Crystal, Symmetry, System, expt., Theory, Result
ilmenite-type ZnTiO3, R-3, -, density = 5.12 g/cm³ (298 K), r²SCAN+U, theoretical density 5.18 g/cc; energy relative to competing phases 11 meV/atom
Mo₂₆Ge, "Im3̄m, No. 229", nonmagnetic calculation, -, DFT (r2SCAN), theoretical density 10.14 g/cc; cohesive energy 5.57 eV/atom; density of states at the Fermi energy 0.515 per eV per atom
zinc-blende ZnSe, "F4̄3m, No. 216", -, "density = 5.266 g/cm³, cohesive energy = 2.7 eV per atom (zincblende)", r²SCAN+rVV10, theoretical density 5.34 g/cc; energy relative to competing phases -494 meV/atom; cohesive energy 3.02 eV/atom
TiTc₂Sb, "Fm3̄m, No. 225", -, -, r²SCAN+rVV10, theoretical density 9.79 g/cc; energy relative to competing phases -70 meV/atom; cohesive energy 5.68 eV/atom; density of states at the Fermi energy 0.50 per eV per atom
Li₂MgIn, "Fm3̄m, No. 225", -, -, DFT (r2SCAN), theoretical density 3.42 g/cc; energy relative to competing phases 24 meV/atom; cohesive energy 2.09 eV/atom; density of states at the Fermi energy 0.29 per eV per atom
Pd8Au2Hg, C2/m, -, -, DFT (r2SCAN), theoretical density 13.80 g/cc; energy relative to competing phases 3 meV/atom; cohesive energy 3.75 eV/atom; density of states at the Fermi energy 1.11 per eV per atom
Co4Ni3, R-3m, -, -, DFT (r2SCAN), theoretical density 9.21 g/cc; energy relative to competing phases 38 meV/atom; cohesive energy 4.68 eV/atom; density of states at the Fermi energy 0.86 per eV per atom
Sc₂Ni₃Ge₅, "Ibam, No. 72", nonmagnetic calculation, -, DFT (r2SCAN), theoretical density 6.80 g/cc; cohesive energy 4.64 eV/atom; density of states at the Fermi energy 0.264 per eV per atom
Sr2ReN3, Cmce, no spin, -, DFT (r2SCAN), theoretical density 6.53 g/cc; cohesive energy 5.06 eV/atom; density of states at the Fermi energy 0.376 per eV per atom
MgGa₂SnN₄, "I4̄2m, No. 121", -, -, DFT (r2SCAN), theoretical density 5.59 g/cc; energy relative to competing phases 44 meV/atom; cohesive energy 4.26 eV/atom
Li₆Nb₂O₇, "P1̄, No. 2", -, -, DFT (r2SCAN), theoretical density 3.83 g/cc; energy relative to competing phases 66 meV/atom; cohesive energy 5.25 eV/atom
Mg₃Rh₃Ga, "Cmmm, No. 65", -, -, DFT (r2SCAN), theoretical density 6.60 g/cc; energy relative to competing phases 28 meV/atom; cohesive energy 4.04 eV/atom; density of states at the Fermi energy 0.28 per eV per atom
Y₃Cu₄Si₄, "Immm, No. 71", -, -, DFT (r2SCAN), theoretical density 5.72 g/cc; energy relative to competing phases 13 meV/atom; cohesive energy 4.92 eV/atom; density of states at the Fermi energy 0.20 per eV per atom
LaZn₃As₃, "Pnma, No. 62", -, -, DFT (r2SCAN), theoretical density 6.22 g/cc; energy relative to competing phases -37 meV/atom; cohesive energy 3.14 eV/atom
GeAs2Se4, R-3m, -, -, vdW-DF-cx, theoretical density 5.74 g/cc; energy relative to competing phases 1 meV/atom
ThAg₈Al₄, "I4/mmm, No. 139", -, -, DFT (r2SCAN), theoretical density 8.32 g/cc; energy relative to competing phases 127 meV/atom; cohesive energy 3.38 eV/atom; density of states at the Fermi energy 0.41 per eV per atom
Ba2HgI6, P21/c, -, -, r²SCAN+rVV10, theoretical density 5.58 g/cc; energy relative to competing phases 14 meV/atom; cohesive energy 3.04 eV/atom
Ti₃Ni₄, "R3̄, No. 148", -, -, DFT (r2SCAN), theoretical density 6.99 g/cc; energy relative to competing phases 16 meV/atom; cohesive energy 5.07 eV/atom; density of states at the Fermi energy 0.67 per eV per atom
CuIn₃P₂Te₂, "Fmm2, No. 42", -, -, DFT (r2SCAN), theoretical density 5.40 g/cc; energy relative to competing phases 29 meV/atom; cohesive energy 3.14 eV/atom
SbTeSe₄, "P2/m, No. 10", -, -, DFT (PBEsol), theoretical density 6.00 g/cc; energy relative to competing phases 33 meV/atom; density of states at the Fermi energy 0.34 per eV per atom
BaSi2, P6/mmm, -, "BaSi2 (orthorhombic BaSi2 type, Pnma): density = 3.54 g/cm³", DFT (r2SCAN), theoretical density 4.25 g/cc; energy relative to competing phases 63 meV/atom; cohesive energy 4.18 eV/atom; density of states at the Fermi energy 0.62 per eV per atom
RhAs, Pnma, -, "density = 9.72 g/cm³ (cherepanovite, natural mineral with minor Ru, Pt, Ni, calculated from X-ray cell)", DFT (PBEsol), theoretical density 9.65 g/cc; energy relative to competing phases -8 meV/atom; density of states at the Fermi energy 0.47 per eV per atom
beta-PbO2, P42/mnm, no spin, "PbO2 (tetragonal, P42/mnm): density = 9375 kg/m³ (293 K), cohesive energy = 3.3235 eV per atom (0 K)", DFT (r2SCAN), theoretical density 9.39 g/cc; cohesive energy 3.80 eV/atom; density of states at the Fermi energy 0.043 per eV per atom
SrCoOSe, "P6₃mc, No. 186", -, -, r²SCAN+rVV10, theoretical density 5.09 g/cc; energy relative to competing phases 37 meV/atom; cohesive energy 4.89 eV/atom